Calculations on monoclinic GeNa2Rh2Se6 (C2/m) with r2SCAN shifted to the HSE06 gap yield a n_∞ of 3.13, an electronic contribution to the dielectric constant of 9.82, a refractive index at a wavelength of 589 nm of 4.19, a static electronic birefringence of 0.619, a Δn at 589 nm of 1.367 and a direct-transition absorption onset at α = 1 × 10⁴ cm⁻¹ of 2.07 eV.
With r2SCAN shifted to the HSE06 gap, we obtain for trigonal BBa2ClO3 (P-3m1) a n_∞ of 1.72, an electronic contribution to the dielectric constant of 2.94, a refractive index at a wavelength of 589 nm of 1.74, a static electronic birefringence of 0.031, a Δn at 589 nm of 0.034 and an Abbe's number of 50.